aqueous cleavage of the Ge-O bond of Ge(OH)3-OSiH3 (a cluster model of SiGe's oxide) by water (helped by NH3), extra explicit waters: 3, etchant: 1 M, mechanism: associative by ωB97M-V/SMD//B3LYP-D4 (remark: this method missed its lab check; the change with temperature is unreliable) → ΔG‡ at 80 °C (maximum rise in G from the reactants or any prior minimum) 54.4 kJ mol⁻¹, log10 of the per-bond transition state theory rate in s⁻¹ at 80 °C in 1 M etchant 4.8
amorphous In-Ga-Zn-O (In:Ga:Zn = 10:1:1), O atom (neighbours In at 2.04 Å (which has 5 O), In at 2.08 Å (5 O), In at 2.22 Å (5 O); 2.71 Å from the defect) at interstitial H (charge -1; as H on metal; nearest metals In at 1.8 Å, In at 1.8 Å, In at 3.2 Å, In at 3.3 Å and In at 3.5 Å) by LAK ΔSCF on r2SCAN geometries (remark: not checked against measurements; a learned potential made the glass; usually not the lowest form at this charge; includes a lasting rearrangement of the glass; without the cell's charged background, about 0.2 eV higher per unit of positive charge) → O 1s binding energy relative to the average for oxygen in the defect-free film -0.18 eV
anti-aligned van der Waals bilayer of PtS₂ with an AbC bottom layer and a CbA top layer, under 2 GPa of vertical compressive stress, atomic planes lettered upward, capitals mark anions by optB86b-vdW (remark: not checked against measurements; sensitive to the choice of valence shells) → energy (enthalpy) measured from the AbC AcB registry 217.73 meV per unit cell, perpendicular distance between facing atomic planes of neighbouring layers 3.379 Å
Si(110), with one H on each top Si atom, reaction Si-H* + PCl3 → Si-PCl2* + HCl, 1.25 nm² cell by r2SCAN+rVV10 → H–Cl separation at the saddle point for the bond that forms 1.90 Å, P–Si separation at the saddle point for the bond that forms 2.60 Å, Si–H separation at the saddle point for the bond that breaks 1.64 Å, P–Cl separation at the saddle point for the bond that breaks 2.64 Å, lower bound on ν_imag of the transition state 300 cm-1
surface reaction NH₂(ads) + O(ads) → NH(ads) + OH(ads) on Al/Co-terminated CoAl(110) by RPBE//rev-vdW-DF2 (remark: not checked against measurements) → energy of reaction with all species adsorbed separately 0.15 eV
clean TiN(100) surface, reaction [C2H3O2]* + MoCp2H2 → H* + [C2H3O2]MoH(C5H5)2* (MoCp2H2 = bis(cyclopentadienyl)dihydridomolybdenum) at a full inhibitor layer of acetic acid (bound by AcOH → C2H3O2* + ½ H2; 5.6 per nm²), at a gas pressure of 10 Pa, in a 1.78 nm² simulation cell by transition-state theory on rev-vdW-DF2//r2SCAN+rVV10 (remark: not checked against measurements; a higher saddle may lie on the way; an unconfirmed saddle; the product can fall back, so it assumes a further step that takes 1 s; with estimated vibrations) → log10 of net reaction events per site per second at 150 °C, disregarding competing reactions -35.9, log10 of net reaction events per site per second at 250 °C, disregarding competing reactions -31.2, log10 of net reaction events per site per second at 350 °C, disregarding competing reactions -28.4
interstitial H near the interface of nitrided SiO2 on 4H-SiC(11-20), 6.8 Å into the 4H-SiC from interface 2, bonded to 1 C at charge +1, bonded to 4 Si at charge -1 by HSE06 hybrid DFT (remark: one site in one model; a metastable level; this method missed its lab check; includes rebonding) → vertical transition level for charge 0 to +1 above the VBM of 4H-SiC -0.19 eV, E(q = +1, geometry of q = 0) − E(q = +1, relaxed geometry) 2.57 eV, mass-weighted distortion ΔQ (+1/0) 1.8 amu^½ Å
monoclinic HfO2 in P21/c, Cd on Hf's site, net spin 2 μB at charge +2 and 1 μB at charge +1 by HSE06 hybrid DFT (remark: the same atoms are lower as another defect; such values missed their lab check) → effective harmonic phonon energy of the q = +2 potential energy curve in the +2/+1 configuration coordinate diagram 25 meV, relaxation energy in charge state +1, from the equilibrium geometry of charge state +2 1.11 eV, dimensionless Huang–Rhys coupling constant S for the defect relaxing in charge state +1 from its charge +2 geometry 32, effective harmonic phonon energy of the q = +1 potential energy curve in the +2/+1 configuration coordinate diagram 29 meV, PL band width W(0 K) for electron capture by the +2 state 0.47 eV
bare W(110) surface, ordered monolayer of the thiol C12H23F3S (R-SH → RS* + ½ H2, R = 12,12,12-trifluorododecyl), 3.54 molecules/nm², 1 per cell by optB88-vdW on rev-vdW-DF2 geometries (remark: not checked against measurements) → ΔE_rxn per molecule (vs uncoated surface + gas, negative if favourable) -3.70 eV
lanthanum-doped In₂O₃ (Ia-3) containing 9.5×10²⁰ cm⁻³ of substitutional La_In (3.12% of that sublattice), periodic supercell, dopant charge state q = 0, site next to 6 O, undoped r2SCAN cell parameters, site point group 2, SOC not included by r2SCAN meta-GGA (remark: the same calculation in HSE06 missed its lab check; another form is close in energy, and other methods may prefer it) → calculated Δ(E_C − E_V) on doping for the host-like band edges 0.138 eV
single Ru atom on unsupported pristine single-layer graphene at 6% equibiaxial tensile strain, activated state for permeation through the membrane by r2SCAN+rVV10 → out-of-plane distance from the centre plane of the sheet 0.00 Å, Ru Bader charge 0.76 e, μ_Ru (Hirshfeld) 0.98 μ_B, total magnetic moment 2 μ_B, shortest Ru–C distance d_min 1.96 Å, E_def of the sheet 9.22 eV
gas-phase ion-pair formation e⁻ + NiPr → iPr⁻ + N⁺ + e⁻, parent molecule: isopropylnitrene by B2GP-PLYP-D3(BJ)//ωB97X-D3(BJ) (remark: not checked against measurements) → thermochemical threshold at 0 K 17.85 eV
gas-phase reaction TeH(NiPr2) → TeH(NHiPr) + propene by transition-state theory on CCSD(T)//PBE0-D3(BJ) (remark: not checked against measurements) → common logarithm of the unimolecular rate coefficient in the high-pressure limit (s⁻¹), 200 °C -15.5, common logarithm of the unimolecular rate coefficient in the high-pressure limit (s⁻¹), 300 °C -10.4, common logarithm of the unimolecular rate coefficient in the high-pressure limit (s⁻¹), 400 °C -6.8
Cl segregated at the Σ9 (114)[1-10] symmetric tilt grain boundary in fcc Ir, solute concentration at the boundary of 1 atom/1.25 nm² by r2SCAN meta-GGA (remark: this method missed its lab check) → E_seg at the most favorable segregation site, relative to a substitutional site in bulk Ir (negative if bound) -2.15 eV
polar Pca2_1 ZrO₂(001) slab between the (110) faces of two tungsten electrodes shorted together, 6 cation planes thick, bcc W strained to fit the film, abrupt single-domain model, polarization counted from cubic fluorite, at the interface that the polarization points toward by r2SCAN+rVV10 (remark: not checked against measurements) → distance between the film's outermost cation plane and the first electrode plane 2.56 Å, interface-plane rumpling on the electrode side 0.33 Å, Bader charge summed over the near half of the electrode, per interface area 0.00 e/nm², avg. Bader charge, outermost film O -1.26 e, z(outermost O) − z(outermost cations) in the film (z pointing outward) 0.94 Å
gas-phase bond cleavage in ScCl₂I⁻ yielding ScCl₂ + I⁻ by ωB97M-V//ωB97X-D3(BJ) (remark: not checked against measurements; unsure, as CCSD(T) disagrees) → reaction energy for dissociation at 0 K 2.70 eV
ZrN in Fm-3m, W migration by the vacancy mechanism, on Zr's site, paired with a vacancy of Zr by r2SCAN meta-GGA (remark: not checked against measurements; activation energies built on it missed their lab check) → migration barrier in all three dimensions 3.88 eV, highest transition-state energy among the impurity hops, referenced to the ground-state impurity–vacancy complex 3.88 eV
indium zinc oxide (amorphous, 1 In per 1 Zn), In atom (bonded to 5 O; 3.23 Å from the defect) at an O vacancy holding two H (charge +2; as one H on metal and a hydroxyl; the missing O was bonded to 2 In and 1 Zn; nearest metals Zn at 1.9 Å, In at 2.0 Å, In at 2.3 Å, In at 3.2 Å and In at 3.4 Å) by r2SCAN meta-GGA (remark: not checked against measurements; a learned potential made the glass; without the cell's charged background, about 0.2 eV higher per unit of positive charge; with the core hole its sign may differ) → In 1s BE shift (initial state only) vs. mean In BE of the defect-free film 0.32 eV, In 1s binding energy shift in the initial-state approximation, relative to the same atom without the defect 0.20 eV
OsSi in Pm-3m, osmium vacancy defect (Vac_Os) by RPBE (remark: the same calculation in r2SCAN missed its lab check on diffusion in compounds) → migration energy 4.17 eV, Q (formation plus migration), stoichiometric crystal at 300 °C 5.13 eV
one Fe atom on suspended single-layer 1H-WS₂ with one O substituting for S on the upper side, adsorbed from above, 81-atom sheet supercell by HSE06+rVV10 on r2SCAN+rVV10 geometries → top filled electronic level, measured from the vacuum level on the side where the atom sits -4.32 eV, lowest unoccupied level relative to vacuum on the atom side -3.83 eV
gas-phase electron-impact dissociative ionization e + C₂HF₃ → C₂F₃⁺ + H + 2e, parent molecule: trifluoroethylene by PBE0-D3(BJ)//ωB97X-D3(BJ) (remark: a ground state's spin is unsure) → thermochemical threshold at 0 K 14.69 eV
amorphous SiOCN containing 11 atomic percent hydrogen (modeled as Si₄₀O₄₀N₁₈C₁₀H₁₄), reaction Si-N + NH3 → Si-NH2 + H-N of one molecule with one Si-N bond, at an individual 1.8 Å Si–N linkage chosen for a low-lying transition state, target Si bearing 1 O, 2 N and 1 C, departing N shared by 3 Si at 111° and 131° to that linkage by r2SCAN+rVV10 (remark: the glass is a bond-switching model) → zero-point contribution to the energy of reaction (referenced to the isolated molecule and pristine glass) 0.14 eV
indium zinc oxide (amorphous, 5 In per 1 Zn), Zn atom (bonded to 5 O; 2.90 Å from the defect) at interstitial H (charge -1; as H on metal; nearest metals In at 1.9 Å, In at 1.9 Å, Zn at 2.8 Å, Zn at 2.9 Å and In at 3.1 Å) by r2SCAN meta-GGA (remark: not checked against measurements; a learned potential made the glass; usually not the lowest form at this charge; includes a lasting rearrangement of the glass; without the cell's charged background, about 0.2 eV higher per unit of positive charge; with the core hole its sign may differ) → Zn 1s BE shift (initial state only) vs. mean Zn BE of the defect-free film 0.11 eV, Zn 1s binding energy shift in the initial-state approximation, relative to the same atom without the defect 0.17 eV
bare Cu(111), surface Cu atom (bonded to 9 Cu, and to F of the adsorbate; level with the adsorbate-free surface's top heavy atom; one of 4 alike) beside reacted F2 (split into 2 × F (on Cu)), coverage 1.14 per nm² by r2SCAN on r2SCAN+rVV10 geometries (remark: other products may be lower) → Bader charge on Cu in the ground state 0.20 e, Bader atomic charge q(Cu) in the core-hole final state, hole charge counted 0.69 e
aluminum interstitial in amorphous MgSiO₃, charge: 0, configurational average over supercells by HSE06 on r2SCAN geometries (remark: not checked against measurements; a learned potential made the glass; charge or spin leaves the guest in some cells; an electronic state is unsure; may be too low, as a lower state was found) → barrier for 10 Å migration out of its deepest site 3.43 eV
substitutional Cl at the O site in amorphous Ga₂O₃, O site, originally CN = 3 with r(O–Ga) = 1.86, 1.86, 1.91 Å, E_C − E_F = 0, w.r.t. ½Cl₂ and ½O₂ by HISS (remark: a learned potential made the glass; not checked against measurements; one site in one model; the ion has left its site, so it's more like an interstitial near a neutral vacancy; includes a lasting rearrangement of the glass) → defect formation energy, q = -1 3.88 eV
InGaZnO4 in P2/m, Tc on Ga's site, with its cations ordered, net spin 2 μB at charge +2 and 3 μB at charge +1 by HISS (remark: a lower electronic state was found; such barriers missed their lab check, and real ones can be far lower) → E_b (Marcus), electron capture, q = +2 0.01 eV, height of the crossing point above the initial-state minimum in the configuration coordinate diagram, hole capture at q = +1 0.15 eV, E_b (Marcus), hole capture, q = +1 0.11 eV
amorphous SiO2 with 4.1 OH per nm², HfCl4 adsorbed on a full inhibitor layer of methanesulfonic acid (bound by MeSO3H + OH* → CH3SO3* + H2O; 3.4 per nm²), 1.45 nm² cell, gas at 10 Pa by transition-state theory on HSE06-D3(BJ)//r2SCAN+rVV10 (remark: not checked against measurements; one patch of a glass that a learned potential made; the slab has a lower form; with estimated vibrations) → lg θ_eq for molecular adsorption at 250 °C, with no reactions considered -1.7
amorphous In-Ga-Zn-O (In:Ga:Zn = 2:1:1), O atom (bonded to 1 In, 1 Ga and 1 Zn; 2.74 Å from the defect) at interstitial H (charge +1; as a hydroxyl; nearest metals Zn at 2.5 Å, Ga at 2.5 Å, In at 2.6 Å, Ga at 2.7 Å and In at 2.8 Å) by LAK on r2SCAN geometries (remark: such values missed their lab check; a learned potential made the glass; the sign means little, as η is near 1) → C_Q(¹⁷O) 2.41 MHz
gas-phase reaction Hf(MeCp)2(CH3)2 + SiH3OH → Hf(OSiH3)(MeCp)2(CH3) + CH4, second reactant: a molecular model of a lone silanol, in its smallest model; surface modeled: silica by ωB97M-V//ωB97X-D3(BJ) (remark: not checked against measurements) → activation enthalpy ΔH‡ at 298 K for the singlet pathway from isolated reactants 10.9 kJ mol⁻¹
bare monoclinic ZrO2(-111), ligand transfer O* + SO2Cl2 → O-SO2Cl* + Cl*, which hands Cl to a top Zr atom (originally bonded to 6 O), 1.33 nm² cell by RPBE//r2SCAN+rVV10 (remark: not checked against measurements) → initial-state adsorption energy E_ads (negative values indicate binding) 0.28 eV, reaction energy ΔE_r from the isolated reactants to the product -1.44 eV
MgO in Fm-3m, defect pair of a fluorine-on-oxygen substitution and hydrogen in an interstitial position (F_O–Hᵢ), charge 0, atom: Mg with 1 F at 1.89 Å and 5 O at 2.00 to 2.15 Å, 1.9 Å from the defect by PBEsol ΔSCF on r2SCAN geometries (remark: such values missed their lab check, which had only other elements; the frozen core may make Mg's shifts 10 to 20% too large) → Mg 2p binding energy shift with respect to the pristine bulk 0.15 eV